crystal  system  functional  remark  result
bixbyite In$_2$O$_3$  Cu at the In position (CuIn), at the In site with 6 O neighbors (average distance 2.19 Å), spin moment 2 μB in the 0 charge state and 1 μB in the -1 charge state, with the 0 charge state in a metastable structure  HISS  the host also self-traps holes; from an extrapolated curve; such barriers missed their lab check, and real ones can be far lower  classical capture barrier from the configuration-coordinate curves (hole capture at charge -1) 0.08 eV
isolated slab of 6 cation layers cleaved from bulk Fm-3m fluorite CeO$_2$ parallel to (100)  1 NH$_3$ adsorbed on each surface per 29 Å² cell  one-shot HSE06 on r²SCAN+rVV10 orbitals and geometries  not checked against measurements; sensitive to the arrangement of H; one-shot gaps come out too wide in this compound; the k-mesh can miss a band edge  electron affinity (from the bulk band edge, mean of both faces) 2.48 eV